First-principles data

monoclinic HfO2, pair made of substitutional Sn on the Hf site and an interstitial F atom by r2SCAN (remark: Sn_Hf–F_i can rearrange into a lower defect; F_i can rearrange into a lower defect) => binding energy (positive if they attract) (Sn_Hf(0) + F_i(-1) → Sn_Hf–F_i(-1)) 0.06 eV, binding energy (positive if they attract) (Sn_Hf(-2) + F_i(-1) → Sn_Hf–F_i(-3)) 0.13 eV
diamond (C), pair made of a substitutional Be impurity and a C interstitial by r2SCAN (remark: Be_C–C_i(+2) has rearranged away from the named sites) => binding energy (positive if they attract) (Be_C(+1) + C_i(+1) → Be_C–C_i(+2)) 9.87 eV
alpha-quartz SiO2 in P3221, C on O's site next to interstitial Na by PBE0 (remark: C_O–Na_i(+2) may not be converged) => binding energy (positive if they attract) (C_O(+1) + Na_i(+1) → C_O–Na_i(+2)) -0.27 eV
4H-SiC in P63mc, hexagonal, pair made of substitutional Ti on the Si site and a C interstitial by HSE06 => binding energy (positive if they attract) (Ti_Si(0) + C_i(+2) → Ti_Si–C_i(+2)) 0.92 eV, binding energy (positive if they attract) (Ti_Si(0) + C_i(0) → Ti_Si–C_i(0)) 1.46 eV, binding energy (positive if they attract) (Ti_Si(0) + C_i(-1) → Ti_Si–C_i(-1)) 1.74 eV, binding energy (positive if they attract) (Ti_Si(0) + C_i(-2) → Ti_Si–C_i(-2)) 1.86 eV
A-type La2O3, pair made of an O monovacancy and an interstitial H atom by HSE06 => binding energy (positive if they attract) (Fermi level at the host's own trapped hole's level) -0.32 eV, binding energy (positive if they attract) (Fermi level at the conduction band's bottom) 0.24 eV
rutile TiO2 in P42/mnm, F on O's site next to a vacancy of O by HSE06 (remark: sensitive to the host's soft mode) => binding energy (positive if they attract) (Fermi level at the host's own trapped electron's level) -0.11 eV, binding energy (positive if they attract) (between neutral defects) -0.11 eV
AlN, pair made of substitutional Hf on the Al site and substitutional Zr on the Al site by r2SCAN => binding energy (positive if they attract) (Hf_Al(+1) + Zr_Al(+1) → Hf_Al–Zr_Al(+2)) -0.55 eV, binding energy (positive if they attract) (Hf_Al(+1) + Zr_Al(0) → Hf_Al–Zr_Al(+1)) 0.56 eV, binding energy (positive if they attract) (Hf_Al(0) + Zr_Al(0) → Hf_Al–Zr_Al(0)) 1.30 eV, binding energy (positive if they attract) (Hf_Al(0) + Zr_Al(-1) → Hf_Al–Zr_Al(-1)) 1.58 eV
zinc-blende SiGe in F-43m, cubic, pair made of substitutional P on the Si site and a Si monovacancy, compositionally ordered alloy by r2SCAN (remark: P_Si–v_Si(-2) can rearrange into a lower defect; P_Si–v_Si can rearrange into a lower defect; P_Si(+1) can rearrange into a lower defect) => binding energy (positive if they attract) (P_Si(+1) + v_Si(-3) → P_Si–v_Si(-2)) 0.98 eV